DFT results

| Compound | Space group | System | Method | Constant-relaxation-time thermoelectric power for 10²⁰ electrons/cm³ at 300 K [μV K⁻¹] | CRTA Seebeck coefficient α at a p-type carrier density of 10²⁰ cm⁻³ and 300 K [μV K⁻¹] |
|---|---|---|---|---|---|
| FeSi-type osmium monosilicide | P2₁3 | temperature: 300, doping: 20 | a constant relaxation time in r²SCAN | -381 | 264 |